First-principles data

NaFe2O3 [P-3m1], +1.5% uniaxial strain along [1-100] | DFT (PBEsol) (remark: not the ground state; doubtful) | density of states within about 0.2 eV of the Fermi energy 0.406 states/eV per atom | DOS spin polarization near EF -80.34 %
hexagonal Ru2Co3Cu5 [P-6m2] | DFT (PBEsol) | density of states within about 0.2 eV of the Fermi energy 0.848 states/eV per atom | DOS spin polarization near EF -14.33 % | largest on-site spin moment 1.373 μB
AgIn [P3m1] | SCAN | density of states within about 0.2 eV of the Fermi energy 0.305 states/eV per atom | Fermi velocity averaged over the Fermi surface 10.60 10⁵ m/s
C49 TiSi2 [Cmcm], +1.5% biaxial strain in the (010) plane, other dimensions held | DFT (PBE) | density of states within about 0.2 eV of the Fermi energy 0.285 states/eV per atom | energy relative to the unstrained structure 7.051 meV per atom | average in-plane stress (σxx + σyy)/2 (tensile > 0) 5.282 GPa
Ni3Si [Pm-3m] | MS2 (remark: doubtful) | density of states within about 0.2 eV of the Fermi energy 0.497 states/eV per atom
GaSb, 2D sheet | DFT (PBE) (remark: doubtful) | density of states within about 0.2 eV of the Fermi energy 0.211 states/eV per atom
Ba2FeCoO6 [Fm-3m] | r2SCAN meta-GGA | density of states within about 0.2 eV of the Fermi energy 0.400 states/eV per atom | DOS spin polarization near EF -59.81 % | largest on-site spin moment 2.898 μB
rhombohedral PbBeS2 [R-3m] | DFT (PBE) | density of states within about 0.2 eV of the Fermi energy 0.082 states/eV per atom
hexagonal SiC [P-6m2] | PW91 | density of states within about 0.2 eV of the Fermi energy 0.284 states/eV per atom | Fermi velocity averaged over the Fermi surface 10.77 10⁵ m/s
monoclinic In5Sn [C2/m] | DFT (PBE) | density of states within about 0.2 eV of the Fermi energy 0.495 states/eV per atom
rhombohedral Hf4ZrCN4 [R3m] | DFT (PBE) | density of states within about 0.2 eV of the Fermi energy 0.312 states/eV per atom
hexagonal SnGe3 [P6_3mc], uniaxially strained by +3% along [0001], zero transverse strain | r2SCAN meta-GGA | density of states within about 0.2 eV of the Fermi energy 0.046 states/eV per atom | energy relative to the unstrained structure 9.050 meV per atom | uniaxial normal stress (compression negative) 3.827 GPa